First-principles data

formula & symmetry & theory & remark & result \\
\hline
cubic Ru$_2$TiGe & Fm$\bar{3}$m & PBEsol & without LO-TO splitting & highest-frequency Γ mode without LO–TO splitting 246 cm-1 \\
tetragonal NiPt$_2$Ti & P4/mmm & PBEsol & - & density of states N(E) averaged over approximately E$_F$ ± 0.2 eV 0.310 states/eV per atom; Fermi velocity averaged over the Fermi surface 2.765 10⁵ m/s \\